Computed values

With r2SCAN, we obtain for ZrSnSe4 [#44] a refractive index for polarisation parallel to the a-axis of 3.205, a refractive index for polarisation parallel to the b-axis of 3.399 and an index of refraction for c-polarized light of 2.717.
With r2SCAN, we obtain for CuZn2AlTe4 [I-42m] a no of 2.870 and an index of refraction for c-polarized light of 2.864.
Experimentally, Na2GeO3 (Cmc21) has a refractive index of 1.59 (orthorhombic, at 589 nm, single value) and a refractive index of 1.59 (orthorhombic, at 589 nm). With r2SCAN, we obtain for Na2GeO3 (sodium metagermanate) [#36] a refractive index for polarisation parallel to the a-axis of 1.594, a refractive index for polarisation parallel to the b-axis of 1.601 and an index of refraction for c-polarized light of 1.617.
Calculations on La2GeMoO8 [#82] with r2SCAN yield a no of 2.085 and an index of refraction for c-polarized light of 2.039.